Computed values

## hexagonal YAuO2 (P6_3/mmc), neutral O self-interstitial (O_i), 32 atoms per supercell, pure elements as reference
SevenNet-0+D3(BJ) (machine-learned potential) results
formation energy: -0.13 eV

## cubic Fr2KAlCl6 (Fm-3m), (110)-oriented surface, 11.2 Å thick layer
N12-SX results
electron affinity (EA): 1.92 eV

## trigonal MgCuSi (P31m)
r²SCAN results
unit cell dimension a: 6.284 angstrom
cell length c: 3.972 angstrom

## Cr3Si-type Mo3Pt, Fe-on-Pt substitution (Fe_Pt), 1-in-8 replacement
PET-OMat-S (machine-learned potential) results
substitution energy E_sub: 0.96 eV

## rhombohedral Ti7VCN7 (R3m), As-on-N substitution (As_N) (site 5 of 7), x_As = 14.3%
HSE06 results
N(E) within ~0.4 eV of EF: 0.371 states/eV per atom

## Au3Ge2 (P-1), (010) surface, 10.5 Å film
HSE06 results
electron work function: 4.63 eV

## Li2NbVSe4 (P-6m2)
PBEsol results
heat of formation: -1.06 eV/atom

## 1T-PtS2, Fe-on-Pt substitution (Fe_Pt), x_Fe = 16.7%
HSE06 results
remark: doubtful: the moment doesn't fit the electron count, so bands are partly filled on this k-mesh
calculated largest eigenvalue gap in the neighborhood of the Fermi level: 0.853 eV
calculated energy of the lowest unoccupied state relative to the highest occupied state: 0.000 eV
total magnetic moment per cell: 1.5 Bohr magnetons
highest spin moment of any atom: 1.460 Bohr magnetons
observed: undoped PtS2 (P-3m1): band gap 0.95 eV (layer-type structure)

## cubic Cu3N (Pm-3m), Hg-on-Cu substitution (Hg_Cu), 1-in-24 replacement
r²SCAN results
unit cell dimension a: 3.801 angstrom
avg. dopant–NN distance (2 neighbors): 2.663 angstrom
volume change per atom: 0.933 %

## triclinic ordered Pb2SnSe1.5Te1.5 (P1), neutral vacancy on the Se sublattice (V_Se) (site 1 of 3), 24 atoms per supercell, pure elements as reference
HSE06 results
remark: doubtful: it includes the strain energy of another functional's geometry
formation energy: 2.40 eV

## tetragonal MgTi2Co3 (P4/mmm)
MACE-MPA-0 (machine-learned potential) results
average volume per atom: 13.5 Å³ per atom

## Al3GaSbAs3 (R3m)
r²SCAN results
average volume per atom: 24.4 Å³ per atom